Computed values

NbO₆ScSr₂ (Fm3̄m), at the lattice parameters of Ba₂ScNbO₆; rev-vdW-DF2; calculated min. direct gap: 2.735 eV
ZnHfN2 (P3m1), +3% uniaxial strain along [0001]; rev-vdW-DF2; calculated min. direct gap: 2.227 eV